Zr₂B in R3̄m, no. 166 by r2SCAN → mean density of states in a window of roughly ±0.2 eV centred on EF 0.542 states/eV per atom
Ti4BN3 in Pm-3m by LDA → mean density of states in a window of roughly ±0.2 eV centred on EF 0.352 states/eV per atom, isotropic shear modulus μ (Hill approximation) 197.3 GPa, Hill-averaged Young's modulus 482.1 GPa, elastic constant C11 603.0 GPa, elastic constant C12 131.5 GPa, elastic constant C44 175.2 GPa
TiVCN in P4mm, no. 99 by LDA → mean density of states in a window of roughly ±0.2 eV centred on EF 0.555 states/eV per atom
CaScCu₂Pb₂ in P3̄m1, no. 164 by PBEsol → mean density of states in a window of roughly ±0.2 eV centred on EF 0.486 states/eV per atom
PdNi2AgSn2 in Cmmm by rMS-RPBEl → mean density of states in a window of roughly ±0.2 eV centred on EF 0.496 states/eV per atom
PdPt₂As₂ in R3̄m, no. 166 by HSE06 → mean density of states in a window of roughly ±0.2 eV centred on EF 0.324 states/eV per atom
Z-phase TaCrN, ε_biax = -0.75% in the (001) plane by r2SCAN+rVV10 → mean density of states in a window of roughly ±0.2 eV centred on EF 0.338 states/eV per atom, strain energy per atom 3.373 meV atom⁻¹, average of the two in-plane principal stresses (tension taken as positive) -6.450 GPa
Ti₆AlSi in P6̄m2, no. 187 by PBEsol → mean density of states in a window of roughly ±0.2 eV centred on EF 0.771 states/eV per atom, isotropic shear modulus μ (Hill approximation) 35.17 GPa, Hill-averaged Young's modulus 96.88 GPa, elastic constant C11 165.7 GPa, elastic constant C12 142.3 GPa, elastic constant C13 78.86 GPa
TiTaInC in P6̄m2, no. 187, constrained to the TiVInC lattice by r2SCAN+SOC → mean density of states in a window of roughly ±0.2 eV centred on EF 0.309 states/eV per atom
NbIrLi in P6̄2m, no. 189 by vdW-DF-C09 (remark: doubtful) → mean density of states in a window of roughly ±0.2 eV centred on EF 0.781 states/eV per atom
PdTe in R3m, no. 160 by HSE06 → mean density of states in a window of roughly ±0.2 eV centred on EF 0.365 states/eV per atom
NbSiP in P4/nmm, no. 129, [001]–[110] shear strain: +4.5% by HSE06 → mean density of states in a window of roughly ±0.2 eV centred on EF 0.147 states/eV per atom, strain energy per atom 5.073 meV atom⁻¹, shearing stress (τ) 3.217 GPa
MgLu₃N in Pm3̄m, no. 221 by PBEsol+SOC → mean density of states in a window of roughly ±0.2 eV centred on EF 1.054 states/eV per atom
C54 TiSi2 in Fddd by TASK → mean density of states in a window of roughly ±0.2 eV centred on EF 0.319 states/eV per atom
W₂B in I4/mcm, no. 140, (110) plane strained biaxially by +1.5%, remaining dimensions unchanged by HSE06 → mean density of states in a window of roughly ±0.2 eV centred on EF 0.439 states/eV per atom
PdRh₂ in Immm, no. 71 by LDA → mean density of states in a window of roughly ±0.2 eV centred on EF 1.788 states/eV per atom, Fermi velocity averaged over the Fermi surface 3.140 10⁵ m/s